{"compound": "isolated iridium adatom on the (111) surface of aluminum subjected to 1.5% tensile biaxial strain", "method": "transition-state theory on r2SCAN+rVV10", "remark": "not checked against measurements; the adatom is metastable, as it's lower once it enters or rearranges the surface; it's partly embedded in the top layer; the prefactor is assumed, and may be tenfold off; only a scale, as the barrier is under 3 kT", "atomic exchange rate per path, adatom with surface atom, at 25 °C [s⁻¹]": 3e+12, "atomic exchange rate per path, adatom with surface atom, at 100 °C [s⁻¹]": 4.3e+12, "atomic exchange rate per path, adatom with surface atom, at 250 °C [s⁻¹]": 7.2e+12, "atomic exchange rate per path, adatom with surface atom, at 400 °C [s⁻¹]": 1e+13}
{"compound": "gaseous W(CO)5(SMe2)", "system": "name: pentacarbonyl(dimethyl sulfide)tungsten", "method": "binary-encounter-Bethe (BEB) theory on Hartree-Fock orbitals with an ωB97M-V threshold", "remark": "not checked against measurements", "total electron-impact ionization cross section at 8 eV [Å²]": 0.149, "total electron-impact ionization cross section at 10 eV [Å²]": 1.35, "total electron-impact ionization cross section at 12 eV [Å²]": 2.59, "total electron-impact ionization cross section at 15 eV [Å²]": 4.44, "total electron-impact ionization cross section at 20 eV [Å²]": 8.73, "total electron-impact ionization cross section at 30 eV [Å²]": 17.1}